DFT results

We ran r²SCAN-D4//ωB97X-D3(BJ) on the gas-phase protolysis Sc(Me-amd)Cp2 + N2H4 → Sc(Me-amd)(NH2NH)Cp + CpH (Me-amd: N,N'-dimethylacetamidinate) (remark: the same calculation in ωB97M-V missed its lab check on transition metals' reaction enthalpies) and found that its reaction enthalpy at 298 K is 58.6 kJ/mol.
We ran HSE06 ΔSCF on r²SCAN+rVV10 geometries on a C atom (in C7H17HfN2O2; bonded to H and 2 O) of the adsorbed product of the step O-Hf(NEtMe)3* + HCOOH → O-Hf(NEtMe)2(O2CH)* + HNEtMe (earlier: Hf(NEtMe)4 binds at O-H and loses NEtMe as HNEtMe) on α-cristobalite SiO2(101) with 4.9 single silanols per nm² (coverage 0.61 per nm²) (remark: not checked against measurements; the product may have lower forms; less sure, as electrons probably drifted into a level that the hole pulls down) and found that its core-level C 1s binding-energy shift (relative to C bonded to H and 2 O in gaseous HCOOH) is -1.02 eV.